HfO2 (space group Pca21), lanthanum–tantalum defect pair (La_Hf–Ta_Hf), charge -3, spin 1/2, about C1 symmetry, nucleus: O with 2 Hf at 2.03 to 2.09 Å and 1 Ta at 2.09 Å, 2.09 Å from the atom with the most spin; HSE06 (remark: the electron may be partly the host's own); ¹⁷O principal hyperfine coupling constant (smallest in magnitude) 2.82 MHz; intermediate-magnitude principal value of the ¹⁷O hyperfine tensor 3.91 MHz; principal component of A(¹⁷O) with the largest absolute value -8.48 MHz; core contribution to the ¹⁷O Fermi contact term 1.92 MHz
α-Al2O3 (space group R-3c), hafnium–oxygen defect pair (Hf_Al–O_i), charge +2, spin 1/2, about C1 symmetry, nucleus: O with 4 Al at 1.89 to 1.95 Å, 2.27 Å from the atom with the most spin; HSE06; ¹⁷O principal hyperfine coupling constant (smallest in magnitude) -0.22 MHz; intermediate-magnitude principal value of the ¹⁷O hyperfine tensor -0.24 MHz; principal component of A(¹⁷O) with the largest absolute value -23.6 MHz; core contribution to the ¹⁷O Fermi contact term 6.12 MHz
ordered Hf0.5Zr0.5O2 (space group Pc), aluminum–lanthanum defect pair (Al_Zr–La_Hf), polar orthorhombic phase, Hf and Zr in alternate (001) planes, charge -1, spin 1/2, about C1 symmetry, nucleus: O with 1 Al at 1.88 Å, 1 Hf at 2.11 Å, 1 O at 2.11 Å and 1 La at 2.49 Å, with the most spin; HSE06 (remark: this charge is never the stable one); ¹⁷O principal hyperfine coupling constant (smallest in magnitude) 18.9 MHz; intermediate-magnitude principal value of the ¹⁷O hyperfine tensor 20.7 MHz; principal component of A(¹⁷O) with the largest absolute value -218 MHz; core contribution to the ¹⁷O Fermi contact term 68.1 MHz
m-O2Zr, lanthanum–titanium defect pair (La_Zr–Ti_Zr), charge -2, spin 1/2, about C1 symmetry, nucleus: O with 1 Ti at 2.02 Å and 2 Zr at 2.02 to 2.14 Å, 2.02 Å from the atom with the most spin; HSE06; ¹⁷O principal hyperfine coupling constant (smallest in magnitude) -0.98 MHz; intermediate-magnitude principal value of the ¹⁷O hyperfine tensor 3.76 MHz; principal component of A(¹⁷O) with the largest absolute value 4.46 MHz; core contribution to the ¹⁷O Fermi contact term -0.29 MHz